First-principles data

PtCoCu4Ni2 (space group P4/mmm)
functional: EAM (force field)
energy of mixing from PtCoNi6 and PtCoCu6 in the P4/mmm structure: 7.645 meV/atom